{"formula": "U2Pt2In(110)", "sg": "P4/mbm", "case": "terminated by a half layer of In, with U beneath", "xc": "DFT (r2SCAN)", "outward shift δz of outer In atoms with respect to mid-slab [Å]": -0.07}